DFT results

r2SCAN gives interstitial O in amorphous In-Ga-Zn-O with an In:Ga:Zn atomic ratio of 4:1:1 (charge 0, as a peroxide ion, with O bonded to In at 2.10 Å, In at 2.37 Å, and O bonded to In at 2.23 Å, In at 2.28 Å) (remark: a learned potential made the glass) an internuclear separation of the bonded O–O pair of 1.487 Å, a highest local vibrational mode frequency of the defect (harmonic, frozen host) of 871 cm⁻¹ and an average Bader charge of those O atoms of -0.70 e.
r2SCAN predicts that interstitial O in amorphous Ga-Zn-O with an Ga/Zn atomic ratio of 1/1 (charge 0, as a peroxide ion, with O bonded to Ga at 1.94 Å, Zn at 2.05 Å, Zn at 2.06 Å, and O bonded to Zn at 1.95 Å, Zn at 2.33 Å, Zn at 2.41 Å) (remark: a learned potential made the glass) has an internuclear separation of the bonded O–O pair of 1.483 Å, a highest local vibrational mode frequency of the defect (harmonic, frozen host) of 865 cm⁻¹ and an average Bader charge of those O atoms of -0.71 e.
r2SCAN gives interstitial O in amorphous In-Ga-Zn-O with an In:Ga:Zn atomic ratio of 3:2:1 (charge 0, as a peroxide ion, with O bonded to Ga at 1.94 Å, Ga at 2.00 Å, and O bonded to Zn at 1.97 Å, Zn at 2.35 Å) (remark: a learned potential made the glass) an internuclear separation of the bonded O–O pair of 1.502 Å, a highest local vibrational mode frequency of the defect (harmonic, frozen host) of 832 cm⁻¹ and an average Bader charge of those O atoms of -0.72 e.
r2SCAN predicts that an interstitial O₂ molecule in amorphous In-Ga-Zn oxide (In:Ga:Zn = 2:3:1) (charge -2, as a peroxide ion, with O bonded to Ga at 1.99 Å, In at 2.28 Å, In at 2.52 Å, and O bonded to In at 2.28 Å, In at 2.29 Å, In at 2.52 Å) (remark: a learned potential made the glass) has an internuclear separation of the bonded O–O pair of 1.490 Å, a highest local vibrational mode frequency of the defect (harmonic, frozen host) of 870 cm⁻¹ and an average Bader charge of those O atoms of -0.73 e.
r2SCAN gives an interstitial O₂ molecule in amorphous In-Ga-Zn oxide (In:Ga:Zn = 3:1:1) (charge -1, as a superoxide ion, with O bonded to Ga at 1.99 Å, In at 2.60 Å, and O bonded to In at 2.24 Å, In at 2.42 Å) (remark: a learned potential made the glass) an internuclear separation of the bonded O–O pair of 1.337 Å, a highest local vibrational mode frequency of the defect (harmonic, frozen host) of 1063 cm⁻¹ and an average Bader charge of those O atoms of -0.45 e.
r2SCAN gives interstitial O in amorphous Ga-Zn-O with an Ga/Zn atomic ratio of 1/2 (charge 0, as a peroxide ion, with O bonded to Ga at 1.89 Å, Zn at 1.98 Å, and O bonded to Zn at 1.96 Å, Zn at 1.98 Å) (remark: a learned potential made the glass) an internuclear separation of the bonded O–O pair of 1.498 Å, a highest local vibrational mode frequency of the defect (harmonic, frozen host) of 842 cm⁻¹ and an average Bader charge of those O atoms of -0.71 e.
r2SCAN predicts that interstitial O in amorphous In-Zn-O with an In/Zn atomic ratio of 5/1 (charge 0, as a peroxide ion, with O bonded to Zn at 1.98 Å, Zn at 2.05 Å, In at 2.22 Å, and O bonded to Zn at 2.01 Å, In at 2.42 Å, In at 2.44 Å) (remark: a learned potential made the glass) has an internuclear separation of the bonded O–O pair of 1.472 Å, a highest local vibrational mode frequency of the defect (harmonic, frozen host) of 877 cm⁻¹ and an average Bader charge of those O atoms of -0.71 e.
r2SCAN gives the +2 charge state of a peroxide created by self-trapping of holes in a-In-Ga-O (In-to-Ga ratio of 1 to 1) (charge +2, as a peroxide ion, with O bonded to Ga at 2.08 Å, Ga at 2.29 Å, In at 2.41 Å, and O bonded to In at 2.12 Å, In at 2.30 Å) (remark: a learned potential made the glass) an internuclear separation of the bonded O–O pair of 1.497 Å, a highest local vibrational mode frequency of the defect (harmonic, frozen host) of 863 cm⁻¹ and an average Bader charge of those O atoms of -0.71 e.
r2SCAN gives oxygen interstitial in low-density a-InGaZnO₄ with a density of 5.53 g cm⁻³ (charge 0, as a peroxide ion, with O bonded to Zn at 2.00 Å, Ga at 2.05 Å, In at 2.38 Å, and O bonded to Zn at 1.97 Å, Zn at 2.11 Å) (remark: a learned potential made the glass) an internuclear separation of the bonded O–O pair of 1.495 Å, a highest local vibrational mode frequency of the defect (harmonic, frozen host) of 846 cm⁻¹ and an average Bader charge of those O atoms of -0.71 e.
r2SCAN gives oxygen interstitial (O_i) in amorphous In₂O₃ (charge 0, as a peroxide ion, with O bonded to In at 2.13 Å, and O bonded to In at 2.11 Å, In at 2.17 Å) (remark: a learned potential made the glass) an internuclear separation of the bonded O–O pair of 1.485 Å, a highest local vibrational mode frequency of the defect (harmonic, frozen host) of 864 cm⁻¹ and an average Bader charge of those O atoms of -0.71 e.
r2SCAN gives an O-O dimer formed by self-trapped holes (peroxide, defect charge +2) in an amorphous oxide with cation ratio In:Ga:Zn = 2:1:3 (charge +2, as a peroxide ion, with O bonded to Ga at 2.11 Å, In at 2.26 Å, Zn at 2.49 Å, and O bonded to Zn at 2.08 Å, In at 2.24 Å) (remark: a learned potential made the glass; the holes would rather be in the valence band) an internuclear separation of the bonded O–O pair of 1.504 Å, a highest local vibrational mode frequency of the defect (harmonic, frozen host) of 808 cm⁻¹ and an average Bader charge of those O atoms of -0.71 e.
r2SCAN gives the +2 charge state of a peroxide created by self-trapping of holes in a-In-Zn-O (In-to-Zn ratio of 1 to 3) (charge +2, as a peroxide ion, with O bonded to Zn at 1.93 Å, In at 2.23 Å, and O bonded to Zn at 2.12 Å, Zn at 2.15 Å, In at 2.21 Å) (remark: a learned potential made the glass; the holes would rather be in the valence band) an internuclear separation of the bonded O–O pair of 1.501 Å, a highest local vibrational mode frequency of the defect (harmonic, frozen host) of 832 cm⁻¹ and an average Bader charge of those O atoms of -0.71 e.
r2SCAN gives an interstitially incorporated O₂ molecule in amorphous indium-zinc oxide (In:Zn molar ratio of 1:5) (charge -1, as a superoxide ion, with O bonded to Zn at 2.03 Å, and O bonded to In at 2.29 Å, In at 2.49 Å) (remark: a learned potential made the glass) an internuclear separation of the bonded O–O pair of 1.325 Å, a highest local vibrational mode frequency of the defect (harmonic, frozen host) of 1158 cm⁻¹ and an average Bader charge of those O atoms of -0.41 e.
r2SCAN gives an interstitial O2 molecule in amorphous In-Ga-Zn oxide (In:Ga:Zn = 5:1:3) (charge 0, as a triplet O2 molecule, with O bonded to Zn at 2.47 Å, In at 2.64 Å, and O bonded to Zn at 2.40 Å) (remark: a learned potential made the glass) an internuclear separation of the bonded O–O pair of 1.227 Å, a highest local vibrational mode frequency of the defect (harmonic, frozen host) of 1387 cm⁻¹ and an average Bader charge of those O atoms of -0.14 e.
r2SCAN predicts that self-trapped holes (a peroxide at charge +2) in amorphous In-Ga-Zn oxide (In:Ga:Zn = 1:2:1) (charge +2, as a peroxide ion, with O bonded to Ga at 2.06 Å, In at 2.15 Å, Zn at 2.30 Å, and O bonded to Ga at 1.89 Å, In at 2.32 Å) (remark: a learned potential made the glass) has an internuclear separation of the bonded O–O pair of 1.475 Å, a highest local vibrational mode frequency of the defect (harmonic, frozen host) of 874 cm⁻¹ and an average Bader charge of those O atoms of -0.70 e.
r2SCAN gives interstitial O in amorphous In-Ga-Zn oxide (In:Ga:Zn = 2:1:2) (charge 0, as a peroxide ion, with O bonded to Zn at 1.99 Å, Zn at 2.05 Å, and O bonded to Ga at 2.10 Å, In at 2.24 Å, Zn at 2.25 Å) (remark: a learned potential made the glass) an internuclear separation of the bonded O–O pair of 1.473 Å, a highest local vibrational mode frequency of the defect (harmonic, frozen host) of 896 cm⁻¹ and an average Bader charge of those O atoms of -0.71 e.